Calculated properties

At the PBE level, Fe2Ni8PdPt (P2/m) (biaxial ε_∥ = +2%, (001) plane) shows a net spin moment of 0.97 μB/atom.